amorphous Ga-Zn oxide (Ga:Zn = 2:1), O atom (neighbours Ga at 1.84 Å (which has 4 O), Ga at 1.95 Å (3 O), Zn at 2.03 Å (4 O), Zn at 2.38 Å (5 O); 3.26 Å from the defect) at an O vacancy (charge 0; the missing O was bonded to 2 Ga and 1 Zn; nearest metals Ga at 1.5 Å, Ga at 1.5 Å, Zn at 2.3 Å, Ga at 2.9 Å and Ga at 3.3 Å), 1 eV broadening, energy scale calibrated to ZnO's measured peak; r2SCAN with a full core hole (remark: not checked against measurements; a learned potential made the glass); peak cross-section of the O K-edge absorption (1st of 2 peaks): 1.03 Mb; peak cross-section of the O K-edge absorption (2nd of 2 peaks): 0.87 Mb
4H-SiC (P63mc), Re on Si's site, 4H polytype, charge +1, spin 1, on the quasi-cubic site of Si, about C3v symmetry, nucleus: C with 4 Si at 1.88 Å, 4.82 Å from the atom with the most spin, mean of 3 alike; HSE; principal ¹³C hyperfine value (smallest in size): 1.07 MHz; principal ¹³C hyperfine value (middle in size): 1.08 MHz; principal ¹³C hyperfine value (largest in size): 2.28 MHz; core-polarization part of the isotropic ¹³C hyperfine coupling: -0.23 MHz
Co at a Ni site of the [-111] Σ7 (321) symmetric tilt grain boundary in NiAl with the CsCl structure, one solute atom per 0.92 nm²; r²SCAN (remark: not checked against measurements); segregation energy from a substitutional site in bulk NiAl (negative if bound) (most stable site): -0.05 eV
InP (F-43m), cleavage on the (111) plane, cut between atomic planes 2.56 Å apart, with In outermost on one side and P on the other; r²SCAN; rigid separation energy (at a rigid opening of 1.4 Å): 1.782 J/m²; rigid separation energy (at a rigid opening of 1.9 Å): 2.195 J/m²; rigid separation energy (at a rigid opening of 2.6 Å): 2.458 J/m²; rigid separation energy (at a rigid opening of 3.6 Å): 2.572 J/m²
second transition state of HF₂⁻-induced Si-N bond cleavage, with NH₄⁺ present, in the SiCN cluster model Si(CH₂SiH₃)(OH)₂-NHSiH₃ in aqueous solution, 3 further explicit waters, etchant at 1 mol/L, its parts already together, associative path; at this point: Si-N breaks; B3LYP-D4/C-PCM; Si-N distance (bond to the leaving group): 2.486 Å; magnitude of the imaginary frequency: 141 cm-1
H-terminated Si(100)-(2×1) with one H per dimer atom, reaction Si-H* + AlCl3 → Si-Cl* + AlHCl2 (ligand's swap with surface hydrogen), 1.18 nm² cell; transition-state theory on r2SCAN+rVV10 (remark: not checked against measurements; the products lie above the transition state); log10 of the rate constant of crossing the barrier in s⁻¹ (from the adsorbed state, 300 °C): 4.8; log10 of the rate constant of crossing the barrier in s⁻¹ (from the adsorbed state, 400 °C): 5.9
parallel CdI₂-type ZnBr₂-on-SnSe₂ bilayer, AbC BcA stacked, sites lettered from the bottom, anions in capitals, strained to a common lattice; r2SCAN+rVV10 (remark: not checked against measurements); energy relative to AbC AbC stacking: 4.47 meV per unit cell; interlayer spacing between the facing atomic planes: 3.288 Å; electrostatic potential step (vacuum above minus below): 81.9 mV; interlayer breathing mode of rigid layers: 26.7 cm-1; electron transfer from the lower layer to the upper: -2.39 ×10¹² cm⁻²
aminated m-HfO₂(001) (3.8 μ-NH₂ nm⁻², 3.8 μ-OH nm⁻²), N atom (in C8H25HfN4; bonded to H, 2 C and Hf; donating an H bond to O) of reacted Hf(NMe2)4 (turned into C8H25HfN4 (with H from the slab, on N and O)), coverage 0.95 per nm²; r2SCAN+rVV10 (remark: the surface is metastable, as it has a lower form; other products may be lower); bond length N-H: 1.03 Å; bond length N-C: 1.47 Å; bond length N-Hf: 2.43 Å; hydrogen-bond length from H to its acceptor (donated to O): 1.79 Å; height above the adsorbate-free surface's top heavy atom: 1.9 Å
OOH on Ru(0001) with 9.8 preadsorbed CO per nm², 1.02 nm² cell; optB88-vdW//rev-vdW-DF2 (remark: the same calculation in rev-vdW-DF2 missed its lab check on clean surfaces; an adsorbed state may be short-lived); formation energy (against H2O(g) and H2(g)): 2.45 eV
OSG (SiCOH) with one methyl group per Si atom (modeled as Si₂₂C₂₂O₃₃H₆₆), reaction Si-CH3 + CH3OH → Si-OCH3 + CH4 of one molecule with one Si-CH3 bond, at one 1.84 Å bond picked as typical, with the attacked Si bonded to 3 O and 1 C, and the leaving C to 3 H and 1 Si at angles of 110°, 111° and 112° to the bond, at the transition state; r2SCAN+rVV10 (remark: the glass is a bond-switching model); Bader charge of the attacked Si: 3.20 e; Bader charge of the leaving C: -0.58 e; Bader charge of the molecule's O: -1.33 e; Bader charge of the transferred H: 0.58 e
tantalum disilicide (P6₂22), freestanding 1.09 nm (0001) film, 5 atomic layers; r²SCAN (remark: this method missed its lab check on elements' work functions); work function: 4.18 eV
InGaZnO4 (P2/m), Li on Zn's site next to interstitial F, Ga and Zn ordered in rows, charge -1, spin 1/2, about C1 symmetry, nucleus: Ga with 4 O at 1.82 to 1.87 Å, 1.82 Å from the atom with the most spin; DD-PBE0 on HSE06 geometries (remark: the isotropic part lacks core polarization); isotropic ⁶⁹Ga hyperfine coupling a: -88.0 MHz; axial ⁶⁹Ga hyperfine coupling b (A∥ = a + 2b): 1.64 MHz
α-cristobalite SiO2(101) with 4.9 single silanols per nm², band of the O-H stretch of weakly hydrogen-bonded OH bonded to Si (the lower in wavenumber of 2 such; 2 modes per cell) at the reacting site before the step O-HfCl3* + Me2NNH2 → O-HfCl2(NHNMe2)* + HCl (earlier: HfCl4 binds at O-H and loses Cl as HCl), 1.6 nm² cell; GGA-PBEsol; mean length of the stretching bonds: 0.983 Å
bixbyite diindium trioxide, nearest-neighbor Zn_In–Zn_In pair, charge -1, spin 1/2, on the In site with 6 O at a mean 2.18 Å and the In site with 6 O at a mean 2.19 Å, about C1 symmetry, nucleus: O with 1 Zn at 2.07 Å and 2 In at 2.25 Å, with the most spin; HSE (remark: this charge is never the stable one); net p spin on the atom (in its PAW sphere): 0.610 electrons
O vacancy with added H near the interface of monoclinic HfO₂(001) on amorphous SiO₂, 0.6 Å into the amorphous SiO2 from interface 1; HISS (remark: one site in one model; its rebonding leaves an atom further out short of a bond; the same calculation in HSE06 missed its lab check); transition level above valence band of monoclinic HfO2 (+1/-1): 5.54 eV
the reaction SiH2Cl2* → SiH2Cl* + Cl* on Si-terminated C54-TiSi2(111) precovered with 3.7 N(CH3)2 per nm², 1.36 nm² cell; optB88-vdW//rev-vdW-DF2 (remark: the same calculation in rev-vdW-DF2 missed its lab check on clean surfaces' barriers; the layer rearranges into a higher form than its reference, and a lower one may exist; any barrier to entering the layer is left out); energy of the transition state relative to the gas-phase reactant: 0.58 eV
Ga₂O₃ monolayer in the α-In₂Se₃ structural family, in a form with sixfold metals and the middle anion off-centre, on its own relaxed lattice; GGA-PBEsol (remark: not checked against measurements); energy relative to the polar form: 50.75 meV per 5-atom cell
amorphous-phase Ta₃N₅, reaction Ta-N + CH3OH → Ta-OCH3 + H-N of one molecule with one Ta-N bond, at one 2.11 Å bond picked for a low transition state, with the attacked Ta bonded to 6 N, and the leaving N to 4 Ta at angles of 95°, 119° and 148° to the bond, in the product; r2SCAN+rVV10 (remark: a learned potential made the glass; other bonds change too; the attacked bond doesn't fully break); Bader charge of the attacked Ta: 2.66 e; Bader charge of the leaving N: -1.50 e; Bader charge of the molecule's O: -1.20 e; Bader charge of the transferred H: 0.45 e
β-Si₃N₄(0001) surface terminated with 6.0 Cl and 6.0 NH per nm², etch step Cl2(g) → Cl (near the surface, with no covalent bond to it) + Cl (on the site's own Si), with the surface's Si-Cl parted, which frees Cl, where Cl isn't free, but shares its unpaired electron with Cl, 2.6 Å away (the first reaction of Cl2 near the Si-N back bond (to *N) of (*N)2(*NH)SiCl), 1.50 nm² cell; rev-vdW-DF2//r2SCAN+rVV10 (remark: r2SCAN+rVV10 missed its lab check on barriers; a spin crossing wasn't calculated; another bond may react more easily; its electronic state is in doubt); activation barrier (from the adsorbed state): 2.98 eV; transition-state energy (relative to the separated reactants): 2.80 eV; reverse barrier: 0.93 eV; overall barrier (largest rise from any state to a later one): 2.98 eV
gallium monoarsenide, nearest-neighbor S_As–Vac_Ga pair, charge -1, spin 1/2, about Cs symmetry, nucleus: As with 4 Ga at 2.45 to 2.47 Å, 4.16 Å from the atom with the most spin, mean of 2 alike; DD-PBE0 on HSE06 geometries; net spin on the atom (in its Voronoi cell): 0.026 electrons
Ti3SiC2 (P63/mmc), Na migration by the interstitial mechanism; RPBE on r2SCAN geometries (remark: not checked against measurements); migration barrier (within the (001) plane): 0.25 eV; upper bound on the migration barrier (in all three dimensions): 6.22 eV; solution energy at the highest saddle (against bulk Na): 4.01 eV
isolated Ag adatom on Ir(111) under 1.5% biaxial tensile strain; GGA-PBEsol (remark: the same calculation in r2SCAN+rVV10 missed its lab check on metal adatoms); adsorption energy from the free atom (negative if bound): -2.906 eV
amorphous In-Ga-Zn oxide (In:Ga:Zn = 3:2:1), In atom (bonded to 6 O; 2.56 Å from the defect) at interstitial H (charge -1; as a hydroxyl; nearest metals Ga at 2.3 Å, In at 2.3 Å, In at 2.6 Å, In at 2.9 Å and Ga at 2.9 Å); HSE06 on r2SCAN geometries (remark: such values missed their lab check, which had only other elements; a learned potential made the glass; it may ionize in a larger cell; metals trap two of the electrons, and in HSE06 such forms are almost never as stable as charge +1; the sign means little, as η is near 1); quadrupole coupling C_Q of ¹¹⁵In: -225 MHz
gaseous HfF4(OH2), name: aquatetrafluorohafnium; CCSD(T)//ωB97X-D3(BJ) (remark: not checked against measurements; DFT may falsely share the charge between the ion's pieces); adiabatic ionization energy (the cation is in loosely held pieces): 12.02 eV
lone Cu adatom on the Ru-alloyed Al(111) surface, with Ru in 25% of top-layer sites; transition-state theory on PBEsol with r2SCAN+rVV10's prefactor (remark: not checked against measurements; the adatom is only metastable, as it can enter the surface; a lower site may have been missed; the adatom is metastable, as it's lower once it enters or rearranges the surface; the adatom is partly embedded, or the surface buckles under it; the added element's arrangement is assumed; the prefactor is assumed, and may be tenfold off; only a scale, as the barrier is under 3 kT); rate per path of exchange with a surface atom (100 °C): 3.1e+11 s⁻¹; rate per path of exchange with a surface atom (250 °C): 6.7e+11 s⁻¹; rate per path of exchange with a surface atom (400 °C): 1e+12 s⁻¹
a-In-Zn-O (cation ratio In:Zn = 1:2), Zn atom (with a share of the trapped electrons; neighbours O at 1.96, 2.04 and 2.17 Å; nearest metal Zn at 2.48 Å; 4.04 Å from the defect) at interstitial H (charge -1; as a hydroxyl; nearest metals Zn at 2.5 Å, Zn at 2.6 Å, Zn at 2.6 Å, In at 2.7 Å and In at 2.7 Å); HSE06 on r2SCAN geometries (remark: such values missed their lab check; a learned potential made the glass; it may ionize in a larger cell; metals trap two of the electrons, and in HSE06 such forms are almost never as stable as charge +1; includes a lasting rearrangement of the glass); quadrupole coupling C_Q of ⁶⁷Zn: 24.6 MHz; field-gradient asymmetry η: 0.71
intermediate in the gas-phase formation of Nb(CH₃)₂Cl₃ and Al(CH₃)₂Cl from Nb(CH₃)Cl₄ and Al(CH₃)₃ via ligand exchange, singlet, with both the old and the new bonds; ωB97X-D3(BJ); Al-Cl distance (bond that the reaction forms): 2.21 Å; Al-Cl Mayer bond order (bond that the reaction forms): 0.69
C (Fd-3m), Mg on C's site next to O on C's site, charge 0, spin 1, about Cs symmetry, nucleus: C with 3 C at 1.48 to 1.51 Å and 1 Mg at 1.83 Å, 3.23 Å from the atom with the most spin, mean of 2 alike; HSE (remark: the ground state is unsure); principal ¹³C hyperfine value (smallest in size): 3.46 MHz; principal ¹³C hyperfine value (middle in size): 3.83 MHz; principal ¹³C hyperfine value (largest in size): 25.7 MHz; core-polarization part of the isotropic ¹³C hyperfine coupling: -8.36 MHz
gaseous Ti(NMe2)4, name: tetrakis(dimethylamido)titanium (TDMAT); binary-encounter-Bethe (BEB) theory on G0W0 levels//ωB97X-D3(BJ) (remark: not checked against measurements); electron-impact ionization rate coefficient (Maxwellian electrons, kT = 2 eV): 1.8e-15 m³/s; electron-impact ionization rate coefficient (Maxwellian electrons, kT = 3 eV): 1.1e-14 m³/s; electron-impact ionization rate coefficient (Maxwellian electrons, kT = 5 eV): 6.2e-14 m³/s; electron-impact ionization rate coefficient (Maxwellian electrons, kT = 10 eV): 2.9e-13 m³/s
Ta_i in a-SiN:H ([H] = 20 at.%), charge +4, Fermi level at mid-gap, mean over cells' lowest sites; r²SCAN (remark: not checked against measurements; the glass is a bond-switching model; the guest binds to a flaw of the glass in some cells); solution energy (against bulk Ta): 6.55 eV; solution energy (against a free Ta atom): -1.37 eV
a-In-Ga-O (cation ratio In:Ga = 1:2), O atom (bonded to 3 In and 1 Ga; 2.97 Å from the defect) at an O vacancy holding two H (charge +2; as one H on metal and a hydroxyl; the missing O was bonded to 1 In and 2 Ga; nearest metals Ga at 1.9 Å, In at 2.2 Å, Ga at 2.5 Å, Ga at 2.8 Å and Ga at 3.6 Å); r²SCAN (remark: not checked against measurements; a learned potential made the glass; without the cell's charged background, about 0.2 eV higher per unit of positive charge; with the core hole its sign may differ); initial-state O 1s binding-energy shift (relative to its element's mean in the defect-free film): -0.14 eV; initial-state O 1s binding-energy shift (relative to the same atom without the defect): 0.08 eV
titanium monoaluminide (P4/mmm), He hopping between interstitial positions, in the slowest direction, within the (001) plane; RPBE + harmonic transition-state theory on rescaled r2SCAN geometries and vibrations (remark: not checked against measurements; run without spin, though r2SCAN would give the crystal moments; most of the impurity would be trapped at vacancies, so a measured diffusivity would be lower); log10 of the diffusivity in m²/s (100 °C): -9.9; log10 of the diffusivity in m²/s (400 °C): -8.4; log10 of the diffusivity in m²/s (800 °C): -7.7; activation energy of diffusion (Arrhenius slope at 400 °C): 0.25 eV; log10 of the diffusion prefactor D0 in m²/s (400 °C): -6.5